{"formula": "a-InGaZnO4 (cooling rate 3 K/ps)", "case": "O atom (neighbours Ga at 1.80 Å (which has 4 O), Zn at 1.99 Å (4 O), In at 2.16 Å (6 O)), quenched, defect-free, sample ID 2, 1 eV broadening applied, energy calibrant: measured ZnO peak", "xc": "r²SCAN with half a core hole", "remark": "not checked against measurements; a learned potential made the glass", "O K-edge absorption cross section at the 1st of 3 peaks [Mb]": 1.08, "O K-edge XAS intensity at the top of peak 2 of 3 (as a cross section) [Mb]": 0.99, "σ_peak (O K-edge XAS, peak 3 of 3) [Mb]": 0.46}